DFT results

Formula & Symmetry & Case & Functional & Alloy formation energy relative to the end members [meV/atom] & Enthalpic interaction parameter [eV per shared site] & net magnetic spin moment μ_spin [μB per atom] & Mass density [g/cm^3] & Excess volume over the linear Vegard interpolation between end members [%] \\
\hline
CaV0.5Sn0.5O3 & Pnma & random alloy & r2SCAN+U & 23.1 & 0.463 & 0.00 & 4.94 & 0.5 \\